DFT results

We ran DFT-r2SCAN on a Zn atom (neighbours O at 1.98, 2.00 and 2.01 Å; H at 1.65 Å; nearest metal Zn at 2.66 Å; 1.65 Å from the defect) at an O vacancy holding one H (charge +1; as H on metal; the missing O was bonded to 1 Ga and 3 Zn; nearest metals Zn at 1.8 Å, Zn at 1.9 Å, Zn at 2.6 Å, Ga at 3.0 Å and In at 3.4 Å) in amorphous-phase InGaZnO₄ (remark: not checked against measurements; a learned potential made the glass; without the cell's charged background, about 0.2 eV higher per unit of positive charge; with the core hole its sign may differ) and found that its initial-state Zn 1s core-level binding energy shift relative to the Zn average in the defect-free film is 0.81 eV and its initial-state contribution to the Zn 1s binding energy shift, referenced to the same atom with no defect present is 0.62 eV.